* amorphous SiO2 with 4.1 OH per nm², reaction O-H* + O-Ni(iPr-amd)* → (O)2Ni* + HiPr-amd (later ligand exchange; following O-H* + Ni(iPr-amd)2 → O-Ni(iPr-amd)* + HiPr-amd; the grafted Ni is bonded to one O of the surface; iPr-amd = N,N'-diisopropylacetamidinato), 1.45 nm² cell: ωB97M-V//r2SCAN+rVV10 (remark: not checked against measurements; one patch of a glass that a learned potential made) reaction energy to infinitely separated products (best site among those sampled) 1.97 eV
* clean Cu(111), C atom (bonded to 3 H and N; one of 8 alike) of intact adsorbed Ti(NMe2)4, surface coverage 0.67 nm⁻²: RPBE ΔSCF on r2SCAN+rVV10 geometries (remark: not checked against measurements) core-level C 1s binding-energy shift (relative to C bonded to 3 H and N in gaseous Ti(NMe2)4, a mean over 8 such atoms, after adding the adsorbate-free surface's work function) -0.47 eV
* orthorhombic (Pca2_1) Hf₀.₅Zr₀.₅O₂(001) ferroelectric capacitor with Ti-terminated TiN(111) electrodes at zero bias, 8 cation planes thick, ordered alloy, rock-salt TiN strained to fit the film, abrupt single-domain model, polarization counted from cubic fluorite, with Pt in place of the metal of the electrode's first plane at its top interface, polarized away from the top interface, planes counted from the interface that the polarization points away from: r2SCAN+rVV10 (remark: not checked against measurements; an electrode reconstructed; the film became distorted at an interface) local density of states at the Fermi energy in cation plane 1 0.017 per eV per cation, local density of states at the Fermi energy in cation plane 2 0.0011 per eV per cation, local density of states at the Fermi energy in cation plane 3 9.9e-05 per eV per cation, local density of states at the Fermi energy in cation plane 4 2.2e-05 per eV per cation, local density of states at the Fermi energy in cation plane 5 0.00023 per eV per cation, local density of states at the Fermi energy in cation plane 6 0.0050 per eV per cation
* clean Ta(110), ordered monolayer of the carboxylic acid C7H6O2 (R-COOH → RCOO* + ½ H2, R = phenyl), 3.72 molecules/nm², 2 per cell: rev-vdW-DF2 (remark: not checked against measurements; a carboxylate has bent over, and binds through its carbon too) average reaction energy per adsorbate (uncoated surface and gas as reference, negative = favourable) -3.68 eV, ΔE_rxn per unit area (vs uncoated surface + gas, negative if exothermic) -13.7 eV/nm²